DFT results

Calculations on Al on Ti's site in cubic SrTiO3 (Pm-3m) with r²SCAN with HSE06 band edges (remark: a further charge may be stable; this method missed its lab check) yield an only stable charge of -1 e. With rev-vdW-DF2, we obtain for TiCl2 (R3m) (remark: on a k-mesh that can miss the band edges) a calculated band gap of 0.82 eV. Calculations on the reaction Hf(C2H5)3* + F* + C2H6(g) → Hf(C2H5)4* + HF(g) at a top Hf atom (originally bonded to 5 F and 1 O) on amorphous HfO2 with 6.7 F/nm² (in-plane supercell area: 1.19 nm2) with ωB97M-V//r²SCAN+rVV10 (remark: not checked against measurements; a state may be metastable; one patch of a glass that a learned potential made; the surface is metastable, as it has a lower form) yield a reaction energy of the ligand's uptake of 3.35 eV. Calculations on gaseous In(NCO)2 (name: bis(isocyanato)indium) with ωB97M-V//ωB97X-D3(BJ) (remark: not checked against measurements) yield a vertical ionization energy of 9.09 eV, an adiabatic ionization energy of 8.08 eV, a vertical electron affinity of 2.88 eV, an adiabatic electron affinity of 3.55 eV and an anion vertical detachment energy of 4.10 eV. Calculations on AlMe3 adsorbed on dried amorphous SiO2, with strained, exposed Si and 1.4 free OH per nm² (adsorbed as the whole molecule, 0.69 per square nanometre) with r²SCAN+rVV10 (remark: partly dissociated, with a bond stretched by over 18%; one small patch, and a learned potential made the glass; the surface is metastable, as it has a lower form; at best metastable, as a reacted form is lower in r2SCAN+rVV10) yield a deformation energy of the surface of 2.33 eV, a deformation energy of the adsorbate of 2.12 eV, an interaction energy of the deformed adsorbate and surface of -5.98 eV and a nonlocal dispersion term of the adsorption energy of -0.28 eV. With r²SCAN+rVV10, we obtain for AlN(10-10), with one OH on each top Al and one H on each top N, after adsorbing 4.3 HF per nm² (in-plane supercell area: 0.93 nm2) (remark: a rebuilt layer, which a real surface needn't reach; from a provisional projection; the starting surface has a lower form) a mean ICOHP of the intact back bonds to Al before the modification (lifted surface N bonded to 1 H of the added atoms) of -5.42 eV and a mean ICOHP of the intact back bonds to Al after the modification (lifted surface N bonded to 1 H of the added atoms) of -5.27 eV. With transition-state theory with Eckart tunneling on PW6B95-D3(BJ)//ωB97X-D3(BJ), we obtain for the vapor-phase conversion of RhH(CO)3 into RhH2(OH)(CO)3 via H2O oxidative addition (remark: the same calculation in ωB97M-V missed its lab check on rates; may be far slower at low pressure) a log10 of the rate constant in cm³ molecule⁻¹ s⁻¹ (100 °C, high-pressure limit) of -36.7, a log10 of the rate constant in cm³ molecule⁻¹ s⁻¹ (200 °C, high-pressure limit) of -31.8, a log10 of the rate constant in cm³ molecule⁻¹ s⁻¹ (300 °C, high-pressure limit) of -28.5 and a log10 of the rate constant in cm³ molecule⁻¹ s⁻¹ (400 °C, high-pressure limit) of -26.1. With PBEsol ΔSCF on r²SCAN+rVV10 geometries, we obtain for a C atom (in C10H14InO4; bonded to H and 2 C; one of 2 alike) of the adsorbed product of the step O-H* + In(acac)3 → O-In(acac)2* + Hacac on InGaZnO4 (amorphous, 6.9 surface OH per nm²) (0.86 nm⁻² coverage) (remark: its lab check passed, but had no case like this; one small patch, and a learned potential made the glass; the surface is metastable, as it has a lower form; the product may have lower forms) a core-level C 1s binding energy (from the vacuum level of the adsorbate-free surface, calibrated to one measured line) of 288.86 eV. Calculations on atomic Si adsorbed on Si-terminated Mo3Si(110) with rev-vdW-DF2 yield a net Bader charge on the adsorbate of -0.14 e, a work function change on adsorption (one adsorbate per 1.35 nm²) of 0.05 eV and a highest harmonic wavenumber of the adsorbate of 298 cm-1. With scalar-relativistic r²SCAN, we obtain for a free pair of neutral beryllium and krypton atoms (most stable electronic state found within the spin-unrestricted approach) an expectation value of S² (0.35 Å apart) of 2.01, an expectation value of S² (0.4 Å apart) of 2.01, an expectation value of S² (0.45 Å apart) of 2.00, an expectation value of S² (0.5 Å apart) of 2.00, an expectation value of S² (0.6 Å apart) of 2.01 and an expectation value of S² (0.7 Å apart) of 0.00. Calculations on an inhibitor layer of ethanol (bound by EtOH + OH* → C2H5O* + H2O) on amorphous MoO3 surface bearing 4.1 OH groups per square nanometer, a model of the native oxide on Mo metal (supercell area 1.46 nm², surface density 0.7 molecules per nm²) with r²SCAN+rVV10 (remark: one patch of a glass that a learned potential made) yield a mean length of the O-Mo bonds to the surface of 2.09 Å, a mean Bader charge of a molecule's largest adsorbed fragment of -0.51 e and a change in the cell's dipole moment from the uninhibited surface (positive if its positive end points outward) of 0.25 e Å. With r²SCAN-D4//PBE0-D3(BJ), we obtain for the gas-phase reaction iPr-dad → CH3CH(CH3)NCHCHN + CH3CHCH3 (iPr-dad: 1,4-diisopropyl-1,4-diazabutadiene) (remark: not checked against measurements) a reaction enthalpy at 298 K of 286.5 kJ/mol. Calculations on an O atom (neighbours Ga at 1.80 Å (which has 3 O), Zn at 1.94 Å (4 O), Zn at 2.01 Å (4 O); 1.85 Å from the defect) at an O vacancy (charge +1; the missing O was bonded to 2 Ga and 1 Zn; nearest metals Ga at 1.6 Å, Ga at 1.9 Å, Zn at 2.1 Å, Zn at 3.8 Å and Ga at 3.8 Å) in amorphous phase of In-Ga-Zn-O with 1:3:2 cation stoichiometry with r2SCAN (remark: not checked against measurements; a learned potential made the glass; this form is never the stable one in HSE06) yield an isotropic ¹⁷O hyperfine coupling of -50.4 MHz, a principal ¹⁷O hyperfine value (smallest in size) of -37.2 MHz, a principal ¹⁷O hyperfine value (middle in size) of -37.6 MHz and a principal ¹⁷O hyperfine value (largest in size) of -76.5 MHz. With DD-r²SCAN, we obtain for a substitutional Fe impurity at the Mg site (Fe_Mg) in MgO (global-minimum configuration found for each charge state) (remark: not checked against measurements) a transition level above valence band (0/-1) of 7.54 eV, a pressure coefficient of the transition level's height above the valence band (0/-1) of 18 meV/GPa and a pressure coefficient of the transition level's depth below the conduction band (0/-1) of 46 meV/GPa. Calculations on a Si atom (in C3H9Si; bonded to 3 C, and to N of the surface) of the adsorbed product of the step N-H* + SiMe3(NMe2) → N-SiMe3* + HNMe2 on GaN(10-10), with one NH2 on each top Ga and one H on each top N (coverage 1.01 per nm²) with HSE06 ΔSCF on r²SCAN+rVV10 geometries (remark: its lab check passed, but had no case like this; the product may have lower forms) yield a core-level Si 2p3/2 binding energy (from the vacuum level of the adsorbate-free surface, calibrated to one measured line) of 104.67 eV. Calculations on the reaction ZrCl4 → ZrCl3* + Cl* at a full inhibitor layer of (dimethylamino)trimethylsilane (bound by SiMe3(NMe2) → SiC5H14N* + ½ H2; 2.0 per nm²), less one molecule per cell, on bare W(110) (1.48 nm² cell, gas at 10 Pa) with transition-state theory on rev-vdW-DF2//r²SCAN+rVV10 (remark: not checked against measurements; the product can fall back, so it assumes a further step that takes 1 s; with estimated vibrations) yield a log10 of the net rate per site in s⁻¹, ignoring competing reactions (150 °C) of -4.1, a log10 of the net rate per site in s⁻¹, ignoring competing reactions (250 °C) of -3.3 and a log10 of the net rate per site in s⁻¹, ignoring competing reactions (350 °C) of -2.8. Calculations on the reaction C4H10O3P* + H2 → BuPO3H2 + H* at a full inhibitor layer of butylphosphonic acid (bound by BuPO3H2 → PC4H10O3* + ½ H2; 5.4 per nm²) on bare (111) face of copper (lateral cell area 1.48 nm², under 10 Pa of gas) with transition-state theory on rev-vdW-DF2//r²SCAN+rVV10 (remark: r2SCAN+rVV10 missed its lab check on layers' densities and losses; includes a rearrangement of the surface; other bonds change too; the saddle may be that of another motion; the top comes before the co-reactant splits) yield a log10 of the net rate per site in s⁻¹, ignoring competing reactions (150 °C) of -9.8, a log10 of the net rate per site in s⁻¹, ignoring competing reactions (250 °C) of -7.4, a log10 of the net rate per site in s⁻¹, ignoring competing reactions (350 °C) of -5.7 and a log10 of the net rate per site in s⁻¹, ignoring competing reactions (450 °C) of -4.5. Calculations on the gas-phase dissociative ionization e⁻ + AlCl2(NHMe) → AlCl(NHMe)⁺ + Cl + 2 e⁻ with PBE0-D3(BJ)//ωB97X-D3(BJ) (remark: not checked against measurements) yield a thermochemical threshold energy at 0 K of 12.24 eV. With transition-state theory on optB88-vdW//r²SCAN+rVV10, we obtain for the reaction OH* + BuSH → SBu* + H2O (BuSH = butanethiol) on (0001) surface of wurtzite CoO bearing 5.7 bridging OH groups per square nanometre, representing cobalt native oxide (lateral cell area 1.40 nm², under 10 Pa of gas) (remark: r2SCAN+rVV10 missed its lab check on sticking probabilities; includes a rearrangement of the surface; this method nearly closes the oxide's gap) a Arrhenius activation energy of the reaction from the adsorbed state (250 °C) of 0.14 eV and a log10 of the rate constant of the reaction from the adsorbed state in s⁻¹ (250 °C) of 11.2. With HSE06 on r²SCAN+rVV10 geometries, we obtain for Ca-substituted polar orthorhombic HfO2 with Ca on 3.12% of cation sites and 1.56% of the O sites vacant to compensate it ((001) film, in-plane biaxial strain -3%, a single quasi-random Hf31CaO63 configuration, best (lowest) unconstrained path found for reversing P in 32 f.u.) (remark: not checked against measurements; the path passes a structure below both polar states) a switching barrier of 27.3 meV per formula unit. With rev-vdW-DF2, we obtain for SiH3SiH2 adsorbed on Ir(111) precovered with 1.9 acac per nm² (1.61 nm² cell, acac: acetylacetonate) (remark: this method missed its lab check on clean surfaces; an adsorbed state may be short-lived; only a state on top of the layer, and a chemisorbed one may have been missed) a formation energy (against SiH4(g) and H2(g)) of 1.41 eV. With r²SCAN on HSE06 geometries, we obtain for the H interstitial (H_i) in zincblende Si0.5Ge0.5 (No. 216) (an ordered alloy, charge 0, spin 1/2, about C3v symmetry, nucleus: Ge with 4 Si at 2.40 to 2.42 Å, 4.0 Å from the atom with the most spin, mean of 3 alike) (remark: this charge is never the stable one; probably depends on the cell's size; sensitive to the k-mesh) a net spin on the atom (in its Voronoi cell) of 0.021 electrons. With ωB97M-V/SMD//B3LYP-D4, we obtain for the aqueous oxidation of the Si-H bond of SiH-H on an edge of a ten-atom cage cut from silicon and capped with H, as on a (100) face (a cluster model of silicon) by peracetic acid (3 further explicit waters, etchant at 1 mol/L, multistep oxidation) (remark: this method missed its lab check) a Gibbs energy of the reactant complex relative to the separated reactants (25 °C) of 20.4 kJ/mol, a Gibbs energy of the intermediate relative to the separated reactants (adduct, 25 °C) of 91.5 kJ/mol, a Gibbs energy of the second transition state relative to the separated reactants (H-O forms, Si-H breaks, O-O breaks and H transfer, 25 °C) of 134.5 kJ/mol and a Gibbs energy of the product complex relative to the separated reactants (25 °C) of -391.9 kJ/mol. With ωB97M-V/SMD//B3LYP-D4, we obtain for the second transition state in the aqueous cleavage of the Si-H bond of Si(GeH3)(OH)2-H (a cluster model of SiGe) by HF (3 further explicit waters, etchant at 1 mol/L, associative path; at this point: Si-H breaks and H transfer) a Si-H Wiberg bond order (bond to the leaving group) of 0.35, an intrinsic atomic orbital charge on the central Si of 1.49 e and an intrinsic atomic orbital charge on the leaving H of -0.26 e.